Formula & Space group & System & Method & Frequency below which heat is carried in 100 nm grains (50%) [cm-1] & Frequency below which heat is carried in 100 nm grains (90%) [cm-1] \\
\hline
pyrite-type PdN2 & Pa-3 & at 300 K & DFT-r2SCAN & 99 & 146 \\
Hg$_2$Mo$_2$O$_7$ & #2 & temp. 600 K & DFT-r2SCAN & 62 & 765 \\
AlIrF$_6$ & #148 & temp. 300 K & DFT-r2SCAN & 85 & 243 \\
SrSm$_2$Al$_2$O$_7$ & #139 & temp. 300 K & DFT-r2SCAN & 138 & 481 \\
MgScGaO$_4$ & #74 & temp. 300 K & DFT-r2SCAN & 125 & 290 \\
Ag2BeGeO4 & I-4 & at 300 K & DFT-r2SCAN & 67 & 328 \\
Li$_2$O$_2$ & #189 & temp. 300 K & DFT-r2SCAN & 159 & 294 \\
CuMg$_2$V$_2$O$_8$ & #14 & temp. 600 K & DFT-r2SCAN & 82 & 286 \\
CaV$_2$O$_6$ & #12 & temp. 300 K & DFT-r2SCAN & 102 & 515 \\
orthorhombic BiF$_3$ & - & temp. 300 K & DFT-r2SCAN & 52 & 218 \\
BeSnP$_2$ & #122 & temp. 300 K & DFT-r2SCAN & 81 & 255 \\
RbTlO$_2$ & #166 & temp. 300 K & DFT-r2SCAN & 77 & 211 \\
Li$_2$TaNbO$_4$ & #187 & temp. 300 K & DFT-r2SCAN & 180 & 299 \\
orthorhombic Ga$_2$Se$_3$ & #44 & temp. 300 K & r2SCAN+rVV10 & 59 & 103 \\
ZnFeAlO$_4$ & #74 & temp. 300 K & r2SCAN+U & 109 & 284 \\
Ca2MnWO6 & P21/c & at 300 K & r2SCAN+U & 76 & 239 \\
VSe$_3$ & #11 & temp. 300 K & r2SCAN+rVV10 & 50 & 113 \\
Cs$_4$Au$_2$BiSb & #38 & temp. 300 K & r2SCAN+rVV10 & 19 & 61 \\
Se2S & C2 & at 600 K & r2SCAN+rVV10 & 45 & 103 \\
Mn$_3$TiO$_8$ & #186 & temp. 600 K & r2SCAN+U & 96 & 229 \\
BaSr3S4 & Cmmm & at 600 K & r2SCAN+rVV10 & 68 & 139 \\
CuRhSnSe$_4$ & #74 & temp. 600 K & DFT-r2SCAN & 43 & 108 \\
Ca2ZnAsN & P21/m & at 300 K & DFT-r2SCAN & 69 & 203 \\
Zn$_3$MnFe$_8$O$_{16}$ & #115 & temp. 600 K & r2SCAN+U & 81 & 225 \\
Tm$_2$Cu(SO$_4$)$_2$(TeO$_3$)$_2$ & #2 & temp. 300 K & DFT-r2SCAN & 53 & 290 \\
cubic Rb$_2$S & - & temp. 300 K & r2SCAN+rVV10 & 47 & 78 \\
Sr2GdO4 & Pbam & at 600 K & DFT-r2SCAN & 74 & 180 \\
RbHoS$_2$ & #166 & temp. 600 K & r2SCAN+rVV10 & 61 & 116 \\
Be$_2$SnGeP$_4$ & #82 & temp. 300 K & DFT-r2SCAN & 89 & 259 \\
CuCrP$_2$S$_6$ & #14 & temp. 600 K & r2SCAN+rVV10 & 62 & 125 \\
RbBe$_2$(BO$_3$)F$_2$ & #155 & temp. 300 K & DFT-r2SCAN & 277 & 577 \\
AuAsO$_3$ & #12 & temp. 300 K & DFT-r2SCAN & 104 & 281 \\